First-principles data

| Formula | Case | Theory | Result |
|---|---|---|---|
| the reactant complex of the gas-phase protolysis Ta(CH3O)2(NH2)3 + NH3 → Ta(CH3O)(NH2)4 + CH3OH | singlet | ωB97X-D3(BJ) | r_H–O (bond formed during the reaction) 2.37 angstrom; Mayer bond order for the hydrogen–oxygen bond established in the course of the reaction 0.00 |
| first-order saddle point on the gas-phase protolysis pathway from Si(OCH3)4 + HCOOH to Si(OCH3)3(OCHO) + CH3OH | singlet path | ωB97X-D3(BJ) | incipient H–O bond distance 1.03 angstrom; Mayer bond order (MBO) of the H–O bond being formed 0.76 |